Simulation summary

Crystal & Space group & Case & Method & Remark & Result \\
\hline
4H-SiC & - & defect pair of the F interstitial and a vanadium atom occupying a Si lattice site, 4H polytype, charge -2, spin 1, on the hexagonal site of Si, about Cs symmetry, nucleus: V with 1 F at 1.92 Å and 4 C at 2.03 to 2.09 Å, part of the defect and with the most spin & DD-PBE0 on HSE06 geometries & not checked against measurements & ⁵¹V quadrupolar coupling constant 9.42 MHz \\
anatase TiO2 & I41/amd & vanadium (V, which isn't a vacancy) on Ti's site, charge +2, spin 1/2, about C1 symmetry, nucleus: V with 6 O at 1.69 to 2.09 Å, part of the defect, 2.09 Å from the atom with the most spin & HSE06 hybrid DFT & not checked against measurements; a lower, rearranged state exists & ⁵¹V quadrupolar coupling constant -3.50 MHz; quadrupole asymmetry parameter 0.69 \\